First-principles data

Q: What does r2SCAN+rVV10 give for Pb2AlCl7 [No. 31]?
A: The decomposition energy (negative if stable) is 25 meV/atom.

Q: What does r2SCAN+rVV10 give for KCoO2 [No. 63]?
A: The decomposition energy (negative if stable) is 52 meV/atom.

Q: What does r2SCAN+U give for Cr4O5(OH)3 [No. 6]?
A: The decomposition energy (negative if stable) is 11 meV/atom and the DOS(EF) is 0.06 per eV per atom.

Q: What does r²SCAN give for LiBiO2 [No. 45]?
A: The decomposition energy (negative if stable) is -21 meV/atom.

Q: What does GGA-PBE give for ScBC3 [No. 55]?
A: The decomposition energy (negative if stable) is 95 meV/atom and the cohesive energy per atom is 7.06 eV atom⁻¹.

Task: estimate the r²SCAN result for Sr2NbMoO6 [No. 14].
Answer: decomposition energy (negative if stable) 1 meV/atom

Q: What does r2SCAN+U give for KNaV2O6 [No. 5]?
A: The decomposition energy (negative if stable) is 32 meV/atom.

Q: What does r²SCAN give for Li3MgTaO5 [P-1]?
A: The decomposition energy (negative if stable) is -2 meV/atom.

Task: estimate the r²SCAN result for PdPtTeO6 [No. 149].
Answer: decomposition energy (negative if stable) 17 meV/atom

Task: estimate the r2SCAN+rVV10 result for Gd(OH)3·H2O [No. 4].
Answer: decomposition energy (negative if stable) 13 meV/atom

Q: What does r²SCAN give for Be3Ti5Ta2N9 [R3m]?
A: The decomposition energy (negative if stable) is 32 meV/atom and the DOS(EF) is 0.27 per eV per atom.

Task: estimate the r²SCAN result for Lu2HfO5 [P-1].
Answer: decomposition energy (negative if stable) 16 meV/atom

Task: estimate the r²SCAN result for La2Pt2Bi [No. 127].
Answer: decomposition energy (negative if stable) 36 meV/atom and DOS(EF) 0.52 per eV per atom

Q: What does r2SCAN+U give for MnF [No. 166]?
A: The decomposition energy (negative if stable) is 369 meV/atom.

Task: estimate the r²SCAN result for K2MoO4 [Fd-3m].
Answer: decomposition energy (negative if stable) 40 meV/atom

Q: What does r²SCAN give for LiPd2F6 [No. 102]?
A: The decomposition energy (negative if stable) is 30 meV/atom.